SrFeH8 (Ccce); r2SCAN meta-GGA; q_Bader(H): -0.26 e